compound  space group  case  functional  remark  result
δ-TiN  -  (110) surface plane, 7.4 Å thin film  r2SCAN  -  surface energy σ 3.02 J/m^2
PbSi5  P3m1  (11-20) surface plane, 8.0 Å thin film  LDA  -  VBM depth below vacuum 4.87 eV
BP  R3m  C substituting for P (C_P), 1 out of 25  rVV10  doubtful  substitutional energy 0.91 eV
Pt4SeS7  P3m1  sheet, 2 layers  LDA  doubtful  VBM depth below vacuum 5.72 eV
Al5N2P2As  R3m  -  SevenNet-0 (machine-learned potential)  -  enthalpy of formation -0.60 eV/atom
Bi2Sb2S3Te3  Cm  Ge substituting for Bi (next to 6 S), 1 in 6  PBE+D3(BJ)  -  unit-cell parameter a 7.086 Å; unit-cell edge length b 4.116 Å; unit-cell parameter c 19.11 Å; ⟨d⟩ from the doped site to its 6 NNs 2.830 Å; relative change in volume per atom -1.724 %
InGaSe2  P-3m1  -  PBE+D3(BJ)  -  unit-cell parameter a 3.893 Å; unit-cell parameter c 32.82 Å; theoretical density 5.279 g/cm3; average distance from each atom to its closest neighbor 2.572 Å; mean layer spacing 8.206 Å
TaW3Si8  Fmmm  As substituting for Si (As_Si) (next to 5 Si, 1 Ta and 4 W), 1 out of 16  PBE  -  mean density of states in a window of roughly ±0.4 eV centred on E_F 0.220 states/eV per atom